Simulation summary

Crystal & Symmetry & Case & experiment & Method & Remark & γ$_{surf}$ [J/m2] \\
\hline
Zn$_{11}$Sn$_3$Ge$_4$Sb$_2$Te$_{10}$(101) surface & I$\bar{4}$m2, No. 119 & - & - & GGA-PBEsol & - & 0.46 \\
WRu3 & P-6m2 & (10-10) surface & - & r²SCAN & - & 2.87 \\
Rh$_7$IrAl$_8$(114) surface & P4/mmm, No. 123 & - & - & r²SCAN & - & 2.02 \\
ice VIII (H2O) & I41/amd & (101) surface & H2O (ice, P63/mmc): mean surface energy = 0.11 J/m² (just below melting point, approximate) & r²SCAN & - & 0.23 \\
MnFe$_3$PtB$_4$(111) surface & P4$_2$mc, No. 105 & - & - & r²SCAN & - & 2.04 \\
pyrochlore Cd$_2$Ru$_2$O$_7$(111) surface & - & - & - & r²SCAN & may be polar & 1.22 \\
Co$_2$Rh(103) surface & Pnma, No. 62 & - & - & GGA-PBEsol & - & 2.67 \\
KBe$_5$Al$_4$B$_{11}$O$_{28}$(101) surface & P2, No. 3 & - & - & r²SCAN & - & 1.45 \\